- monoclinic wolframite NbScO4: r2SCAN net spin moment 0.00 μ_B/atom